First-principles data

According to HSE06 ΔSCF on r2SCAN+rVV10 geometries, a C atom (in C2H6InO3; bonded to 2 H, O and In) of the adsorbed product of the step O-InMe2* + O3 → O-InMe(CH2-OOOH)* (earlier: InMe3 binds at O-H and loses Me as CH4) on (101)-oriented α-cristobalite SiO2 with a single-silanol surface concentration of 4.9 × 10¹⁴ cm⁻² (coverage 0.61 × 10¹⁴ cm⁻²) (remark: its lab check passed, but had no case like this; the product may have lower forms) has a binding energy E_b of the carbon 1s level with respect to the vacuum level of the surface without adsorbates (calibrated to one measured line) of 290.88 eV.
According to r2SCAN, B2 RhAl in Pm-3m (r2SCAN structure) has a ρ₀λ product (constant mean free path approximation) of 17.3 ×10⁻¹⁶ Ω m².
According to r2SCAN, an O atom (neighbours Zn at 1.96 Å (which has 3 O), Zn at 1.99 Å (4 O), Zn at 2.03 Å (4 O), Zn at 2.28 Å (5 O); 6.05 Å from the defect) at an O vacancy holding one H (charge 0; as H on metal; the missing O was bonded to 1 In and 2 Zn; nearest metals Zn at 1.8 Å, In at 2.2 Å, Zn at 2.5 Å, Zn at 2.8 Å and Zn at 3.0 Å) in amorphous In-Ga-Zn oxide (In:Ga:Zn = 1:3:6) (remark: a learned potential made the glass; it may ionize in a larger cell; this form is never the stable one in HSE06) has a s-channel spin population in the atom's projector augmented-wave sphere of 0.005 electrons and a spin-up minus spin-down p occupancy of the atom's PAW sphere of 0.031 electrons.
According to PBE0-D3(BJ)//ωB97X-D3(BJ), gaseous RuCl2(CO)2 (name: dicarbonyldichlororuthenium) (remark: not checked against measurements; a ground state's spin is unsure) has an IE_ad of 9.33 eV.
According to ωB97M-V//ωB97X-D3(BJ), gaseous RhOCl2⁺ (cation of: dichlorooxorhodium) (remark: a ground state's spin is unsure) has a multiplicity of the most stable spin state of 3.
According to r2SCAN with HSE06 band edges, interstitial N in rutile SnO2 in P42/mnm (in the growth that favours it most, with chemical potentials relative to the elements of -1.03 eV for N) (remark: a lower state may be missing; not checked against measurements) has a formation energy at the VBM for charge state +2 of 3.08 eV, a formation energy at the VBM for charge state +1 of 4.60 eV, a formation energy at the VBM for charge state 0 of 6.31 eV, a formation energy at the VBM for charge state -1 of 9.26 eV and a ΔH_f (E_F = E_VBM + E_g/2) of 5.93 eV.
At the r2SCAN level, bound pair of Cu vacancies in Cu (copper) in Fm-3m, no. 225 (remark: not checked against measurements) shows a complex binding energy (2 × Cu vacancy, > 0 is attractive) of 0.04 eV.
At the PBE0-D3(BJ)//ωB97X-D3(BJ) level, the protonolysis reaction NbCl5(g) + N2H4(g) → Nb(NH2NH)Cl4(g) + HCl(g) (remark: the same calculation in ωB97M-V missed its lab check on activation energies) shows a singlet TS enthalpy at 298 K with respect to the isolated reactants (step 2 of 2) of -36.4 kJ mol⁻¹.
At the RPBE on r2SCAN+rVV10 geometries level, single rhodium atom on free-standing graphene with a C monovacancy under a 4% biaxial tensile strain (remark: the same calculation in r2SCAN+rVV10 missed its lab check) shows a binding energy at the most stable site, relative to the free atom (positive = bound) of 8.32 eV, an energy at the top of the pass-through barrier, relative to the atom far from the sheet of -6.09 eV, an energy at the global minimum site vs. adatom on the pristine sheet of -7.00 eV and a transition-state energy for passing through the sheet, relative to an adatom on the pristine sheet of -4.77 eV.
At the PBEsol level, the asymmetric Σ3 [1-10] tilt boundary with (110) and (114) boundary planes in RuAl with the CsCl structure (remark: not checked against measurements) shows a work of separation of the interface of 3.91 J/m^2.
At the PBEsol + Boltzmann transport level, CuAuSn in I4/mmm, no. 139 (remark: the same calculation in r2SCAN missed its lab check) shows a phonon-limited electrical resistivity along a at 673 K of 20.0 micro-ohm cm, a c-axis phonon-limited resistivity at 673 K of 34.0 micro-ohm cm and an orientationally averaged phonon-limited resistivity at 673 K of 23.2 micro-ohm cm.
According to LAK on r2SCAN geometries, an O atom (neighbours Ga at 1.87 Å (which has 4 O), Zn at 1.92 Å (3 O), Zn at 2.03 Å (4 O), In at 2.52 Å (6 O); 3.32 Å from the defect) at an O vacancy (charge +1; the missing O was bonded to 2 In and 2 Zn; nearest metals Zn at 1.7 Å, In at 2.3 Å, In at 2.8 Å, Zn at 3.1 Å and Ga at 3.1 Å) in amorphous In-Ga-Zn oxide (In:Ga:Zn = 1:1:2) (remark: not checked against measurements; a learned potential made the glass; it may ionize in a larger cell; this form is never the stable one in HSE06) has an isotropic hyperfine interaction constant of the ¹⁷O nucleus of -101 MHz, a ¹⁷O hyperfine tensor eigenvalue closest to zero of -87.0 MHz, an oxygen-17 principal hyperfine parameter A of intermediate magnitude of -88.0 MHz and a principal value of A(¹⁷O) with the largest magnitude of -127 MHz.
At the rev-vdW-DF2 with HSE06 band edges level, S at the Te position (S_Te) in 2H-molybdenum ditelluride in P63/mmc, no. 194 (atoms exchanged with reservoirs of the pure elements) (remark: not checked against measurements) shows a ΔH_f (E_F = E_VBM + E_g/2) of -0.84 eV and a most stable charge state with the Fermi level at midgap of 0.00 e.
At the harmonic transition-state theory on RPBE//rev-vdW-DF2 level, the reaction Ni(dmap)* → Ni(CH3N(CH2)CH2CH(CH3)O)* + H* on Ni(111) (dmap: 1-dimethylamino-2-propoxide) shows a lg(k_fwd/s⁻¹) at 200 °C of -2.5, a lg(k_fwd/s⁻¹) at 300 °C of 0.1, a lg(k_fwd/s⁻¹) at 400 °C of 2.0 and a log10(k_rev/s⁻¹) at 300 °C, per site at unit coverages of 3.4.
At the transition-state theory on RPBE with r2SCAN+rVV10's prefactor level, a single Ru adatom on Mo(110) with 0.25 ML Ni substituted into the top layer (remark: not checked against measurements; the added element's arrangement is assumed) shows a hopping rate per path in the easiest direction at 25 °C of 3.1 s⁻¹, a hopping rate per path in the easiest direction at 100 °C of 760 s⁻¹, a hopping rate per path in the easiest direction at 250 °C of 400000 s⁻¹ and a hopping rate per path in the easiest direction at 400 °C of 1.3e+07 s⁻¹.
According to r2SCAN+rVV10, a Zn atom (bonded to 4 O) of gaseous bis(acetylacetonato)zinc (Zn(acac)2) (isolated molecule) has a r(Zn-O) of 1.93 Å.
At the PBE0-D3(BJ) level, the gas-phase reaction ZrEt(OMe)3 → Zr(OMe)3 + Et (remark: not checked against measurements) shows a bond dissociation enthalpy at 298 K of 263.6 kJ mol⁻¹ and an entropy of reaction, ΔS_rxn (T = 298 K, P = 1 bar) of 189 J/(mol K).
According to r2SCAN, Hf (hafnium) in P63/mmc, no. 194 has a unit cell dimension a of 3.193 Å and a unit-cell parameter c of 5.037 Å.
At the HSE06 level, Y on Ge's site in GeSi3 in P-4m2 (an ordered alloy) (remark: may be too deep; this method missed its lab check) shows an acceptor ionization energy (0/1-) of 0.28 eV and an acceptor level (0/1-) below E_c of 0.64 eV.
According to rev-vdW-DF2, Al in place of one Ti atom 1.3 Å below the Al-terminated γ-TiAl(110) surface (Miller indices in the 4-atom cell setting) has a vertical position of Al above the clean surface's outermost atoms of -1.06 Å, an off-center displacement of Al of 0.25 Å, a nearest Al–Al distance for the Al atom of 2.74 Å, a shortest Al–Ti distance of 2.75 Å, a net Bader charge of Al of -0.23 e and a largest atomic displacement in the host lattice of 0.13 Å.
According to r2SCAN+rVV10, S substituting for Si at the coincidence interface of B20 CoSi(001) with two sheets of graphene (most stable site, one solute atom per 0.77 nm², matched at 4:15 surface cells, rotated by 15°, graphene strained by 0.8% and -3%) (remark: an idealized interface, with no sites tried inside the graphene; may not be fully relaxed; the host has moments that may be an artifact; the interface was relaxed in a higher electronic state) has a nearest Co neighbour distance from the S solute of 2.22 Å, a nearest Si neighbour distance from the S solute of 2.78 Å, a QTAIM charge of the S solute of -0.68 e and a S solute Voronoi volume of 15.1 Å^3.
According to r2SCAN, one added water molecule (whole or as two hydroxyls) in amorphous In-Zn oxide (In:Zn = 5:1) (averaged over sites neighbouring voids) (remark: a learned potential made the glass; not checked against measurements, and a related check on crystals missed) has a relative energy of the two-OH form (intact molecule taken as zero) of -0.67 eV.
At the LAK on r2SCAN geometries level, an O atom (bonded to 2 In and 2 Zn; to 2 In and 1 Zn without the defect; 3.48 Å from the defect) at an O vacancy (charge 0; the missing O was bonded to 2 In and 2 Zn; nearest metals Zn at 1.5 Å, In at 1.9 Å, In at 2.4 Å, Zn at 2.6 Å and Zn at 3.0 Å) in amorphous In-Zn mixed oxide with a molar In-to-Zn ratio of 1:3 (remark: such values missed their lab check; a learned potential made the glass; it may ionize in a larger cell; includes a lasting rearrangement of the glass; the sign means little, as η is near 1) shows a ¹⁷O QCC (C_Q) of -3.02 MHz.
At the HSE06 level, H_i defect in amorphous In-Ga-Zn oxide, cation ratio In:Ga:Zn = 5:1:6 (averaged across sites, E_F at the CBM, relative to half the H2 energy) (remark: a learned potential made the glass; not checked against measurements; some of its traps are shallow in r2SCAN, and may ionise in a larger cell) shows a defect formation energy, q = -1 of 0.68 eV.